compound, system, theory, remark, intrinsic-atomic-orbital (IAO) charge of P (ground state) [e]
In-terminated InP(001)/HfO2 heterostructure, P atom (bonded to 3 In at 2.51 to 2.54 Å; 2.0 Å into the InP from the interface) in a stack, HSE06, one small model of the interface, -0.38